First-principles data

NpNF (space group #59) by DFT-r2SCAN => electron DOS effective mass 14 m_e, effective density of states in the conduction band at room temperature 1.3e+21 cm⁻³, CB1–CB2 separation within the CBM spin channel 0.00 eV, energy distance to the bottom of the conduction band of opposite spin 0.86 eV, effective mass of a hole (m*h) 1.3 m_e, hole DOS mass mdh 1.5 m_e
AlIn2MnS6 (space group #15) by DFT-r2SCAN => electron DOS effective mass 5.8 m_e, effective density of states in the conduction band at room temperature 3.5e+20 cm⁻³, CB1–CB2 separation within the CBM spin channel 0.00 eV, effective mass of a hole (m*h) 3.6 m_e, hole DOS mass mdh 4.7 m_e, valence band effective density of states Nv at room temperature 2.6e+20 cm⁻³
ScAgTe2 (space group #10) by r²SCAN+rVV10 => electron DOS effective mass 0.59 m_e, effective density of states in the conduction band at room temperature 1.1e+19 cm⁻³, gap to the next-higher conduction band 0.26 eV, effective mass of a hole (m*h) 0.31 m_e, hole DOS mass mdh 0.43 m_e, valence band effective density of states Nv at room temperature 7e+18 cm⁻³
WSeS (space group P-3m1) by r²SCAN+rVV10 => electron DOS effective mass 1.5 m_e, effective density of states in the conduction band at room temperature 4.8e+19 cm⁻³, gap to the next-higher conduction band 0.00 eV, effective mass of a hole (m*h) 0.77 m_e, hole DOS mass mdh 0.77 m_e, valence band effective density of states Nv at room temperature 1.7e+19 cm⁻³
BaGaB4O8(OH)·H2O (space group #2) by DFT-r2SCAN => electron DOS effective mass 0.55 m_e, effective density of states in the conduction band at room temperature 1e+19 cm⁻³, gap to the next-higher conduction band 1.48 eV, effective mass of a hole (m*h) 8.4 m_e, hole DOS mass mdh 8.9 m_e, valence band effective density of states Nv at room temperature 6.7e+20 cm⁻³
HgMg2Cs3F9 (space group #164) by DFT-r2SCAN => electron DOS effective mass 0.89 m_e, effective density of states in the conduction band at room temperature 2.1e+19 cm⁻³, gap to the next-higher conduction band 4.67 eV, effective mass of a hole (m*h) 6.6 m_e, hole DOS mass mdh 15 m_e, valence band effective density of states Nv at room temperature 1.5e+21 cm⁻³
Be2NaF5 (space group #5) by DFT-r2SCAN => electron DOS effective mass 0.67 m_e, effective density of states in the conduction band at room temperature 1.4e+19 cm⁻³, gap to the next-higher conduction band 3.93 eV, effective mass of a hole (m*h) 6.1 m_e, hole DOS mass mdh 8.4 m_e, valence band effective density of states Nv at room temperature 6.1e+20 cm⁻³
LaVO2(IO3)4·H2O (space group #4) by DFT-r2SCAN => electron DOS effective mass 13 m_e, effective density of states in the conduction band at room temperature 1.2e+21 cm⁻³, gap to the next-higher conduction band 0.00 eV, effective mass of a hole (m*h) 9.4 m_e, hole DOS mass mdh 9.2 m_e, valence band effective density of states Nv at room temperature 7e+20 cm⁻³